Calculated properties

* Ba4Zr2HfTiO12 (space group I4mm), N_{O} center (site 5 of 5), 8.33% N-doped: DFT-PBEsol net spin moment of the cell 0.999 μB, largest spin moment on one atom 0.468 μB
* Sn2GeSi3N8 (space group Pm), C_{N} center (site 6 of 8), 6.25% C-doped: PBEsol+D3(BJ) net spin moment of the cell 1 μB, largest spin moment on one atom 0.379 μB
* GeSi11 (space group P3m1), Al_{Ge} center, 1 in every 4 substituted: DFT (LDA) (remark: doubtful: the moment doesn't fit the electron count, so bands are partly filled on this k-mesh) net spin moment of the cell 0.555 μB, largest spin moment on one atom 0.032 μB
* Ga4TeSSe2 (space group P3m1), Sb_{S} center, 1 in every 4 substituted: r2SCAN+D3(BJ)-ATM (remark: doubtful: the moment doesn't fit the electron count, so bands are partly filled on this k-mesh) net spin moment of the cell 0.556 μB, largest spin moment on one atom 0.057 μB
* Sn3SSe5 (space group P3m1), P_{Se} center (site 5 of 5), 1 in every 20 substituted: PBE+D3(BJ) (remark: doubtful) net spin moment of the cell 1 μB, largest spin moment on one atom 0.176 μB
* K4NaCl5 (space group I4/m), neutral H interstitial, 30-atom cell: RPBE net spin moment of the cell 1 μB, largest spin moment on one atom 0.350 μB
* Ga3P2As (space group Imm2), neutral Ga_{As} center, 30-atom simulation cell: rSCAN (remark: doubtful: the moment doesn't fit the electron count, so bands are partly filled on this k-mesh) net spin moment of the cell 0.967 μB, largest spin moment on one atom 0.117 μB
* HgZnSSe (space group P3m1), Cu_{Zn} center, 1 in every 9 substituted: DFT (r2SCAN) (remark: doubtful) net spin moment of the cell 0.500 μB, largest spin moment on one atom 0.153 μB